Computed values

- tetragonal In₂Cu₄MgSc (space group No. 123): DFT-r2SCAN dip position in the reflection spectrum 430 nm, reflectivity at the dip 46 %
- cubic CuCoTiHf (space group No. 216): DFT-r2SCAN dip position in the reflection spectrum 460 nm, reflectivity at the dip 35 %
- LaPdBi2 (space group P4/nmm): r²SCAN+rVV10 dip position in the reflection spectrum 650 nm, reflectivity at the dip 45 %
- tetragonal Zn₅AuAg₂ (space group No. 139): DFT-r2SCAN dip position in the reflection spectrum 420 nm, reflectivity at the dip 66 %
- LiCu2P2 (space group I4/mmm): DFT-r2SCAN dip position in the reflection spectrum 740 nm, reflectivity at the dip 16 %
- hexagonal Nb₄InC₂Bi (space group No. 187): DFT-r2SCAN dip position in the reflection spectrum 420 nm, reflectivity at the dip 49 %
- rhombohedral In (space group No. 166): DFT-r2SCAN dip position in the reflection spectrum 660 nm, reflectivity at the dip 74 %
- L21 InZrNi₂: DFT-r2SCAN dip position in the reflection spectrum 540 nm, reflectivity at the dip 40 %
- cubic Pd₂MgY (space group No. 225): DFT-r2SCAN dip position in the reflection spectrum 410 nm, reflectivity at the dip 27 %
- hexagonal Au₃Rh₂Zr₃ (space group No. 189): DFT-r2SCAN dip position in the reflection spectrum 550 nm, reflectivity at the dip 41 %
- tetragonal Al₂Cu₂Pd₂ZrHf (space group No. 115): DFT-r2SCAN dip position in the reflection spectrum 400 nm, reflectivity at the dip 35 %
- ZrTiZn6 (space group P-6m2): DFT-r2SCAN dip position in the reflection spectrum 600 nm, reflectivity at the dip 47 %
- monoclinic AgSeS (space group No. 10): DFT-r2SCAN dip position in the reflection spectrum 460 nm, reflectivity at the dip 13 %
- CaPt4Si12 (space group Im-3): DFT-r2SCAN dip position in the reflection spectrum 570 nm, reflectivity at the dip 40 %
- Sc3Ru3Ge2As (space group P-62m): DFT-r2SCAN dip position in the reflection spectrum 530 nm, reflectivity at the dip 46 %
- Sr2ScRh4As3 (space group P-4m2): DFT-r2SCAN dip position in the reflection spectrum 560 nm, reflectivity at the dip 41 %